First-principles data

We ran HISS on AgIn₂BiI₆ (No. 146) and found that its calculated electronic band gap is 2.3 eV.